{"compound": "Sn₂Cd₃SSe₄", "space_group": "#44", "method": "PBEsol", "hole mass (harmonic mean over directions) [m_e]": 0.840}
{"compound": "Rb₂LuScS₄", "space_group": "#10", "method": "PBEsol", "hole mass (harmonic mean over directions) [m_e]": 0.470, "shear modulus (Hill average) [GPa]": 31.67, "Young's modulus (Hill average) [GPa]": 78.48, "Poisson's ratio (Hill average)": 0.239, "longitudinal speed of sound in a polycrystal [km/s]": 4.572}